Computed values

## 1T-stannic sulfide, Si substitutional on Sn (Si_Sn), 11.1% Si doping
r²SCAN+rVV10 results
computed largest gap near EF: 1.693 eV
computed HOMO-LUMO energy gap ΔEHL: 1.693 eV
experiment: undoped SnS2 (hexagonal, P-3m1): band gap = 2.3 eV